compound; symmetry; system; method; remark; highest optical phonon frequency at Γ [1/cm]
trigonal Pt₂CuAl₆; No. 164; -; PET-OMAD-S (machine-learned potential); without LO-TO splitting; 295
rhombohedral KSr₂InBr₆; No. 146; -; MACE-MPA-0 (machine-learned potential); without LO-TO splitting; 134
Zr2Te; P63/mmc; on the lattice of Zr2Se; GGA-PBEsol; without LO-TO splitting; 293
Ge2SeTe; R3m; +1.5% uniaxial strain along [1-100]; r2SCAN+rVV10; without LO-TO splitting; 216
Ag2PbBr4; C2/m; +1.5% biaxial strain in the (010) plane; r²SCAN; "doubtful: it relaxed to a cell whose proportions differ from the given one's by over 8%; without LO-TO splitting"; 152
RhAs2; P21/c; -; PET-OMAD-S (machine-learned potential); without LO-TO splitting; 290
MgCd3S4; P-43m; -2.4% biaxial strain in the (001) plane, other dimensions held; PET-OMat-S (machine-learned potential); without LO-TO splitting; 348
Be2PbZnTe4; P3m1; -; GGA-PBEsol; without LO-TO splitting; 436